Calculated properties

Task: estimate the r2SCAN+rVV10 result for Ti5SiSb2 (I4/mcm).
Answer: ρ 6.20 g/cm3, energy relative to competing phases -43 meV atom⁻¹, crystal binding energy relative to isolated atoms 5.10 eV/atom and electronic density of states at the Fermi level N(EF) 0.79 per eV per atom

Task: estimate the DFT-PBEsol result for W3Re (Fm-3m).
Answer: ρ 19.87 g/cm3, energy relative to competing phases 51 meV atom⁻¹ and electronic density of states at the Fermi level N(EF) 0.68 per eV per atom

Q: What does DFT-r2SCAN give for Cu8Hg3Ge4RuTe8S8 (Imm2)?
A: The ρ is 6.13 g/cm3, the energy relative to competing phases is 129 meV atom⁻¹ and the crystal binding energy relative to isolated atoms is 3.18 eV/atom.

Task: estimate the rev-vdW-DF2 result for Ge2Te3 (P-31m).
Answer: ρ 5.94 g/cm3, energy relative to competing phases 54 meV atom⁻¹ and electronic density of states at the Fermi level N(EF) 0.44 per eV per atom

Task: estimate the r2SCAN+rVV10 result for Pr3Si6N11 (P4bm).
Answer: ρ 5.00 g/cm3 and energy relative to competing phases -36 meV atom⁻¹

Task: estimate the DFT-r2SCAN result for kukharenkoite-(La) (Ba2La(CO3)3F).
Answer: ρ 4.66 g/cm3, energy relative to competing phases -3 meV atom⁻¹ and crystal binding energy relative to isolated atoms 6.22 eV/atom

Task: estimate the r2SCAN+rVV10 result for Y4Co4Ga (C2/m).
Answer: ρ 6.30 g/cm3, energy relative to competing phases 58 meV atom⁻¹, crystal binding energy relative to isolated atoms 4.70 eV/atom and electronic density of states at the Fermi level N(EF) 0.56 per eV per atom

Q: What does r2SCANh give for Zn16Hf7MoO32 (C2/m)?
A: The ρ is 6.83 g/cm3 and the energy relative to competing phases is 77 meV atom⁻¹.

Task: estimate the DFT-r2SCAN result for K3SbO4 (P2/c).
Answer: ρ 3.88 g/cm3, energy relative to competing phases 37 meV atom⁻¹ and crystal binding energy relative to isolated atoms 3.76 eV/atom

Task: estimate the r2SCAN+rVV10 result for Cs2SnO12H6 (P-3).
Answer: ρ 3.94 g/cm3, energy relative to competing phases 217 meV atom⁻¹ and crystal binding energy relative to isolated atoms 3.39 eV/atom

Q: What does DFT-r2SCAN give for CaFe2O4-type BaHo2O4?
A: The ρ is 8.21 g/cm3 and the energy relative to competing phases is -3 meV atom⁻¹.

Q: What does DFT-r2SCAN give for Li8CuTa7O24 (P1)?
A: The ρ is 7.13 g/cm3, the energy relative to competing phases is 166 meV atom⁻¹ and the crystal binding energy relative to isolated atoms is 6.05 eV/atom.

Task: estimate the DFT-r2SCAN result for Ni3Si4 (R-3m).
Answer: ρ 5.36 g/cm3, energy relative to competing phases 47 meV atom⁻¹, crystal binding energy relative to isolated atoms 5.03 eV/atom and electronic density of states at the Fermi level N(EF) 0.30 per eV per atom

Q: What does DFT-r2SCAN give for PdCu24Al7 (Imm2)?
A: The ρ is 7.81 g/cm3, the energy relative to competing phases is 24 meV atom⁻¹, the crystal binding energy relative to isolated atoms is 4.02 eV/atom and the electronic density of states at the Fermi level N(EF) is 0.29 per eV per atom.

Q: What does DFT-r2SCAN give for Mg4Ga8BO16 (P1) (no spin)?
A: The ρ is 4.99 g/cm3, the crystal binding energy relative to isolated atoms is 4.94 eV/atom and the electronic density of states at the Fermi level N(EF) is 0.055 per eV per atom.

Q: What does r2SCAN+rVV10 give for Bi4As2S3 (R-3m)?
A: The ρ is 7.13 g/cm3, the energy relative to competing phases is 57 meV atom⁻¹, the crystal binding energy relative to isolated atoms is 3.05 eV/atom and the electronic density of states at the Fermi level N(EF) is 0.08 per eV per atom.